Task: estimate the HSE06@PBE result for the BaAg2SnSe4(010) surface in I222 (7.7 Å thick film).
Answer: ionization energy 6.33 eV

Task: estimate the DFT-PBE result for the (11-20) surface of Li2HCl in R-3m (5.0 Å film).
Answer: ionization energy 5.20 eV

Task: estimate the vdW-DF-cx result for the CuPt-ordered InGaSb2(11-20) surface (4.5 Å thick film).
Answer: ionization energy 4.74 eV

Task: estimate the DFT (LDA) result for the Si2GeSn(11-20) surface in R3m (4.1 Å layer with hydrogen surface passivation).
Answer: ionization energy 5.10 eV

Task: estimate the PBE+D3(BJ) result for the (11-20) surface of wurtzite GaAs in P63mc (4.1 Å film).
Answer: ionization energy 5.49 eV
In experiments on GaAs (F-43m), the ionisation energy is 5.4 eV (clean surface prepared in UHV, approximate).

Task: estimate the DFT-PBE result for the Zr3VO8(001) surface in Immm (6.8 Å thick film).
Answer: ionization energy 4.63 eV

Q: What does DFT (LDA) give for the (11-20) surface of MnZnS2 in P3m1 (5.8 Å film) (remark: not the ground state)?
A: The ionization energy is 5.04 eV.

Q: What does DFT-HSE06 give for a neutral sulfur-on-molybdenum antisite in a sheet of MoS2 (in-plane strain εxx = εyy = -2.4%, 36 atoms per cell)?
A: The ionization energy is 5.82 eV.

Task: estimate the HSE06@PBE result for the GaAlAs2(010) surface in Cm (6.0 Å thick film).
Answer: ionization energy 5.55 eV

Q: What does DFT-PBE give for the Mg2SSe(11-20) surface in P3m1 (10.4 Å thick film)?
A: The ionization energy is 6.29 eV.

Task: estimate the DFT-PBEsol result for the (100) surface of Al5P2As3 in I-4m2 (5.9 Å film).
Answer: ionization energy 5.42 eV

Task: estimate the HSE06@PBE result for the (11-20) surface of Ga2AlP3 in P3m1 (7.7 Å film).
Answer: ionization energy 5.95 eV

Task: estimate the DFT-r2SCAN result for the (11-20) surface of MgZn4S4Se in R3m (7.7 Å film).
Answer: ionization energy 6.23 eV

Task: estimate the HSE06@PBE result for a two-dimensional crystal of GaTe.
Answer: ionization energy 5.36 eV

Task: estimate the DFT-PBEsol result for the MgZn2SeTe2(100) surface in Imm2 (4.3 Å thick film).
Answer: ionization energy 5.60 eV

Q: What does DFT (LDA) give for a two-dimensional crystal of SnPtS4 in P2/m (1-layer-thick film)?
A: The ionization energy is 6.25 eV.